Task: estimate the HSE result for B at the C position in 3C-SiC in F-43m, #216 (lowest formation energy configuration for each q) (remark: it may have changed its form; not checked against measurements).
Answer: Fermi level above E_V at which the stable charge state changes between 0 and -1, for the lowest-energy defect orientation at -1% strain under uniaxial stress along [110] 0.692 eV

Q: What does HSE give for substitutional Ag in Si (lowest formation energy configuration for each q) (remark: the spin is unsure; it may have changed its form; a charge isn't stable at this strain)?
A: The Fermi level above E_V at which the stable charge state changes between -1 and -2, for the lowest-energy defect orientation at -1% strain under uniaxial stress along [110] is 1.057 eV.